Calculated properties

ScB12 on α-Ga2O3(11-20); r2SCAN meta-GGA; interface energy: -2.09 J m-2
CoSi2 on Si(001), with segregated Y; r2SCAN meta-GGA; interface energy: 0.77 J m-2